Within r2SCAN+rVV10, the (21-30) 180° domain wall in wurtzite ZnO (IDB* with kinks 2.5 u.c. apart, migration step = shift of the existing kinks, -4% biaxial strain ⊥ c) (remark: this method missed its lab check) is found to have an expansion across the wall of 10 pm.

Within CCSD(T)//ωB97X-D3(BJ), the gas-phase dissociative ionization e⁻ + SiH2(NMe3) → SiH2⁺ + NMe3 + 2 e⁻ (remark: not checked against measurements) is found to have a thermochemical threshold energy at 0 K of 10.52 eV.

Within HSE06 on r2SCAN geometries, an In atom (bonded to 5 O; to 4 O without the defect; 2.66 Å from the defect) at interstitial H (charge -1; as a hydroxyl; nearest metals Zn at 2.6 Å, In at 2.6 Å, In at 2.7 Å, Ga at 3.0 Å and Ga at 3.1 Å) in amorphous In-Ga-Zn oxide (In:Ga:Zn = 1:3:2) (remark: such values missed their lab check, which had only other elements; a learned potential made the glass; metals trap two of the electrons, and in HSE06 such forms are almost never as stable as charge +1) is found to have a quadrupole coupling C_Q of ¹¹⁵In of -315 MHz.

Within HSE, an interstitial O2 molecule in 3:2:1 amorphous In-Ga-Zn oxide (ratio In:Ga:Zn) (site: beside a void, form at q = 0: triplet O2, metal bonds: none on either O) (remark: a learned potential made the glass; not checked against measurements, and a related check on crystals missed; one site in one model; includes a lasting rearrangement of the glass) is found to have an effective correlation energy U of -0.52 eV.

the aqueous cleavage of the Si-H bond of Si(BH3⁻)(SiH3)(OH)-H (a cluster model of silicon with boron) by F⁻ (3 additional explicit water molecules, 1 M etchant, associative mechanism) was studied in DLPNO-CCSD(T)/CBS//B3LYP-D4 plus ωB97M-V/SMD solvation (remark: this method missed its lab check; continuum solvation is poor at so high a charge), where its Gibbs energy of the reactant complex relative to the separated reactants (25 °C) equals 25.9 kJ/mol, its Gibbs energy of the first transition state relative to the separated reactants (Si-F forms, 25 °C) equals 114.8 kJ/mol, its Gibbs energy of the intermediate relative to the separated reactants (adduct, 25 °C) equals 98.5 kJ/mol, its Gibbs energy of the second transition state relative to the separated reactants (Si-H breaks and 2 H transfers, 25 °C) equals 116.6 kJ/mol and its Gibbs energy of the product complex relative to the separated reactants (25 °C) equals -27.3 kJ/mol.

The reaction BH3(g) → BH2* + H* (dissociative adsorption) at facing atoms of two dimer rows (bare Si and bare Si) on clean silicon (001) surface with a 2×1 reconstruction (2.36 nm² simulation cell) was studied in RPBE//r2SCAN+rVV10 (remark: not checked against measurements; the path was followed in a higher electronic state), where its reaction energy (from the separated reactants to the product) equals -1.83 eV.

an O vacancy with 2 N in place of 2 O beside it near the interface of amorphous SiO2 on amorphous InGaZnO4 (model 2) (0.5 Å into the amorphous InGaZnO4 from interface 2) was studied in HSE (remark: one site in one model; the defect moves or rebonds away from this site), where its net spin moment (charge state +3) equals 1 μB and its largest Hirshfeld spin of one atom, on N (charge state +3) equals 0.55 μB.

Within r2SCAN-D4//ωB97X-D3(BJ), the gas-phase dissociative electron attachment e⁻ + BMe2(OH) → BMe2⁻ + OH (remark: not checked against measurements) is found to have a thermochemical threshold energy at 0 K of 6.27 eV.

Within LAK on r2SCAN geometries, P-4m2 Si3Ge with 7.5×10²⁰ As atoms/cm³ occupying 6.25% of the Ge positions (ordered alloy phase, periodic dopants in the neutral charge state, undoped r2SCAN lattice vectors, spin-orbit effects omitted) (remark: not checked against measurements) is found to have an energy of the conduction valley at 0.33 of the way from Γ to Z relative to the band edge (undoped host) of 0.156 eV and a change on doping in the energy of the conduction valley at 0.33 of the way from Γ to Z relative to the band edge of 0.048 eV.

The etch reaction ZrF4(s) + 2 HI(g) → ZrF2I2(g) + 2 HF(g) of ZrF4 (bulk) (C2/c) was studied in HSE06-D3(BJ)//r2SCAN+rVV10 (remark: only r2SCAN+rVV10 has a lab check's verdict), where its overall reaction energy per atom removed equals 2.73 eV.

Within harmonic transition-state theory on r2SCAN+rVV10//rev-vdW-DF2, the reaction cod* → cyclo[CH2CH2CHCHCH2CHCHCH]* + H* on Al/Ir-terminated IrAl(110) (cod: 1,5-cyclooctadiene) (remark: the same calculation in rev-vdW-DF2 missed its lab check on barriers) is found to have a log10 of the forward rate constant in s⁻¹ (200 °C) of 6.0, a log10 of the forward rate constant in s⁻¹ (300 °C) of 7.2, a log10 of the forward rate constant in s⁻¹ (400 °C) of 8.1, a log10 of the backward rate constant in s⁻¹ (300 °C, per site at unit coverages) of 4.7 and a log10 of the reaction probability per collision from the gas (300 °C) of 0.0.

Within RPBE + dilute-defect thermodynamics, a Si vacancy in Mo5Si3 (I4/mcm) (4-fold site with point symmetry 422) (remark: the same calculation in r2SCAN missed its lab check on diffusion in compounds) is found to have an effective (Arrhenius) formation energy at 300 °C (stoichiometric crystal) of 1.32 eV, an effective (Arrhenius) formation energy at 300 °C (0.2 at.% excess Mo) of 0.69 eV and an effective (Arrhenius) formation energy at 300 °C (0.2 at.% excess Si) of 2.31 eV.

A C atom (bonded to 3 H and Al, and to Si of the surface) of intact adsorbed AlMe2Cl on bare (0001) face of beta-Si3N4 (coverage = 0.67/nm2) was studied in PBEsol ΔSCF on r2SCAN+rVV10 geometries (remark: its lab check passed, but had no case like this; the surface is metastable, as it has a lower form; at best metastable, as a reacted form is lower), where its core-level C 1s binding energy (from the vacuum level of the adsorbate-free surface, calibrated to one measured line) equals 291.15 eV.

An O atom (bonded to 3 Ga; 2.50 Å from the defect) at an O vacancy (charge +2; the missing O was bonded to 3 Ga; nearest metals Ga at 1.8 Å, Ga at 2.2 Å, Ga at 2.4 Å, Ga at 2.4 Å and Ga at 3.2 Å) in amorphous Ga2O3 (a-Ga2O3) was studied in HSE06 on r2SCAN geometries (remark: such values missed their lab check; a learned potential made the glass; includes a lasting rearrangement of the glass), where its quadrupole coupling C_Q of ¹⁷O equals 4.64 MHz.

Hf0.5Zr0.5O2 (polar orthorhombic, Pca2_1) co-doped with Al on 3.12% and Ga on 3.12% of cation sites, with charge-compensating vacancies on 1.56% of the O sublattice (no applied stress, one quasirandom Hf15Zr15AlGaO63 supercell, single-domain homogeneous reversal, Pbcm-mediated, O crossing from one side of the cation planes to the other) was studied in r2SCAN+rVV10 (remark: this method missed its lab check; real films switch at far lower fields), where its intrinsic coercive field from the path's steepest slope (forward) equals 16.3 MV/cm and its intrinsic coercive field from the path's steepest slope (backward) equals 14.7 MV/cm.

Within ωB97M-V/SMD//B3LYP-D4, the first intermediate in the aqueous cleavage of the Si-O bond of Si(OH)3-OSi(OH)3 (a cluster model of SiO2) by water (2 further explicit waters, in pure water, associative path; at this point: adduct) is found to have a Si-O Wiberg bond order (bond to the leaving group) of 0.67, an intrinsic atomic orbital charge on the central Si of 1.89 e and an intrinsic atomic orbital charge on the leaving O of -1.03 e.

Ce on Ga's site in ZnInGaO4 (R3m) was studied in r²SCAN (remark: this charge state isn't settled), where its distance from the Ce atom to its nearest neighbour, O (charge 0) equals 2.19 Å and its displacement of the Ce atom from the lattice site (charge 0) equals 0.09 Å.

O-site F in amorphous Ga-Zn mixed oxide ([Ga]:[Zn] = 5:1) (O site with O–Ga bonds of 1.82, 1.84 and 1.95 Å before defect formation, ε_F at the CBM, μ = ½E(F2) and ½E(O2)) was studied in HISS (remark: a learned potential made the glass; not checked against measurements; one site in one model; may include the glass's own relaxation; the ion has left its site, so it's more like an interstitial near a neutral vacancy), where its formation energy (charge -1) equals 0.04 eV.

Within HSE, the H-H pair (H_i–H_i) in zircon-type HfSiO4 (charge -1, spin 1/2, about C2 symmetry, nucleus: Si with 4 O at 1.63 to 1.64 Å, 2.22 Å from the atom with the most spin, mean of 2 alike) (remark: this charge is never the stable one; the isotropic part lacks core polarization) is found to have a principal ²⁹Si hyperfine value (smallest in size) of 6.18 MHz, a principal ²⁹Si hyperfine value (middle in size) of 8.88 MHz and a principal ²⁹Si hyperfine value (largest in size) of 9.05 MHz.

Within transition-state theory on r2SCAN+rVV10, the reaction aniline → C6H6N* + H* (by C-H scission) on bare copper(100) (supercell area 1.01 nm², p_gas = 10 Pa) (remark: this method missed its lab check on sticking probabilities; with estimated vibrations) is found to have a log10 of the prefactor of the reaction from the adsorbed state in s⁻¹ (250 °C) of 12.9 and a log10 of the rate constant of the reaction from the adsorbed state in s⁻¹ (250 °C) of 0.6.

Within HSE, Ce incorporated on the Zr sublattice in t-ZrO2 is found to have a distance from the Ce atom to its nearest neighbour, O (charge +2) of 2.17 Å, a displacement of the Ce atom from the lattice site (charge +2) of 0.06 Å, a distance from the Ce atom to its nearest neighbour, O (charge 0) of 2.20 Å, a displacement of the Ce atom from the lattice site (charge 0) of 0.00 Å, a distance from the Ce atom to its nearest neighbour, O (charge -1) of 2.30 Å and a displacement of the Ce atom from the lattice site (charge -1) of 0.01 Å.

Within r2SCAN+rVV10, the ligand transfer O* + CCl4 → O-CCl3* + Cl*, which hands Cl to a top Sn atom (originally bonded to 5 O) on adsorbate-free rutile-type SnO2(110) (in-plane supercell area: 1.29 nm2) (remark: not checked against measurements; sensitive to the slab's thickness) is found to have an adsorption energy before reaction (negative if bound) of -0.94 eV and a reaction energy (from the separated reactants to the product, at the best site found) of -2.59 eV.

Within harmonic transition-state theory on RPBE//rev-vdW-DF2, the reaction H2* → 2 H* on Ru(0001) precovered with 2.0 CH2CHCHCH2 per nm² (1.02 nm² cell) is found to have a log10 of the backward rate constant in s⁻¹ (300 °C, per site at unit coverages) of 7.9 and a log10 of the reaction probability per collision from the gas (300 °C, if the layer doesn't block it) of -0.2.

The reaction O-H* + GaEt3 → O-GaEt2* + C2H6 (first ligand exchange) on α-cristobalite SiO2(101) with 4.9 single silanols per nm² (1.63 nm² cell) was studied in transition-state theory on r2SCAN+rVV10 (remark: this method missed its lab check on barriers), where its log10 of the rate constant of crossing the barrier in s⁻¹ (from the adsorbed state, 100 °C) equals 4.4, its log10 of the rate constant of crossing the barrier in s⁻¹ (from the adsorbed state, 200 °C) equals 6.2, its log10 of the rate constant of crossing the barrier in s⁻¹ (from the adsorbed state, 300 °C) equals 7.4 and its log10 of the rate constant of crossing the barrier in s⁻¹ (from the adsorbed state, 400 °C) equals 8.2.